First-principles data

When a C atom (in C6H19HfN4; bonded to 3 H and N; one of 2 alike) of the adsorbed product of the step O-Hf(NEtMe)3* + N2H4 → O-Hf(NEtMe)2(NHNH2)* + HNEtMe (earlier: Hf(NEtMe)4 binds at O-H and loses NEtMe as HNEtMe) on hydroxylated α-cristobalite SiO2(101) (single silanols, 4.9 OH/nm²) (surface coverage 0.61 nm⁻²) is calculated with PBEsol ΔSCF on r²SCAN+rVV10 geometries (remark: not checked against measurements; the product may have lower forms), the change in C 1s binding energy from its value for C bonded to 3 H and one N in tetrakis(ethylmethylamido)hafnium(IV) vapour is 0.14 eV.
We ran HSE06 on r²SCAN geometries on an O atom (neighbours Zn at 1.90 Å (which has 4 O), In at 2.08 Å (4 O), In at 2.15 Å (5 O); 3.02 Å from the defect) at an O vacancy (charge +1; the missing O was bonded to 1 In and 2 Zn; nearest metals In at 1.9 Å, Zn at 2.4 Å, Zn at 2.7 Å, Ga at 3.2 Å and Ga at 3.4 Å) in InGaZnO4 (amorphous, low density, 4.75 g/cm³) (remark: not checked against measurements; a learned potential made the glass; this form is never the stable one in HSE06) and found that its Fermi contact coupling A_iso of ¹⁷O is -90.0 MHz, its ¹⁷O hyperfine principal value (smallest in magnitude) is -76.0 MHz, its intermediate-magnitude ¹⁷O A-tensor principal component is -76.0 MHz and its ¹⁷O hyperfine tensor eigenvalue of greatest magnitude is -119 MHz.